A Vac_{Bi}× center in a sheet of bismuth selenobromide (36-atom cell) was studied in HSE (remark: doubtful), where its ionization potential equals 7.13 eV.
The (110) surface of TlPS3 in Immm (5.1 Å film) was studied in HISS, where its computed minimum vertical band gap equals 3.524 eV.
The (010) surface plane of NbPtGe in P2_1/m, monoclinic (7.8 Å film) was studied in r2SCAN+SOC, where its D(E) averaged from about 0.2 eV below to about 0.2 eV above E_F equals 0.529 states/eV per atom.
Within HSE, Ta4CrMo5C4N6 in P3m1, trigonal (far pair) is found to have a D(E) averaged from about 0.4 eV below to about 0.4 eV above E_F of 0.190 states/eV per atom.
Within r2SCAN+D3(BJ)+SOC, an In_{Zn} center in Ca3Zn2As4 in C2/m, monoclinic (1 in 8) is found to have a D(E) averaged from about 0.4 eV below to about 0.4 eV above E_F of 0.097 states/eV per atom.
Within LDA, the (001) surface plane of ScPtAg in P4/nmm, tetragonal (8.7 Å film) is found to have a D(E) averaged from about 0.2 eV below to about 0.2 eV above E_F of 0.644 states/eV per atom.
Within HSE, ordered Cr2In0.5Al0.5C in P-6m2, hexagonal (remark: doubtful: a missing or small moment may come from starting with too little spin, or none) is found to have a D(E) averaged from about 0.4 eV below to about 0.4 eV above E_F of 0.372 states/eV per atom.
Within r2SCAN+D3(BJ)-ATM, Se substituting for Br (next to 2 Ca) in Rb2CaBr4 in C2/m (1 in 20) (remark: doubtful: it includes the strain energy of another functional's geometry) is found to have a ΔE_sub of 2.78 eV.
Within GGA-PBEsol, the (10-11) surface plane of Ti4In3 in P6_3/m, hexagonal (7.8 Å film) is found to have a work function φ of 4.01 eV.
Within r²SCAN, a Ca_{i}× center in Ca2Ag in Pnma, orthorhombic (24-atom cell) is found to have a D(E) averaged from about 0.4 eV below to about 0.4 eV above E_F of 0.773 states/eV per atom.
Within vdW-DF2, the (10-10) surface plane of YCuZn in P-62m, hexagonal (6.1 Å film) is found to have a D(E) averaged from about 0.2 eV below to about 0.2 eV above E_F of 1.022 states/eV per atom.
Within BEEF-vdW, the (001) surface of La2WN4 in Fddd (13.1 Å film) is found to have a computed minimum vertical band gap of 1.359 eV.
A Pt_{Cu} center in La2Ni3CuAs4 in P-4m2, tetragonal (1 in 4) was studied in r2SCAN+rVV10 (remark: doubtful: it includes the strain energy of another functional's geometry), where its ΔE_sub equals -0.44 eV.
A Sn_{P} center (next to 2 Al and 2 B) in Al3BP3As in Pmm2, orthorhombic (1 in 12) was studied in r²SCAN, where its ΔE_sub equals 2.06 eV.
The (001) surface plane of V2MoAu in P4/nmm, tetragonal (12.3 Å film) was studied in HSE, where its work function φ equals 4.91 eV.
A Mg_{Na} center in NaTlO2 in I4_1/amd, tetragonal (1 in 8) was studied in PET-MAD-S 1.6 (machine-learned potential), where its ΔE_sub equals -2.17 eV.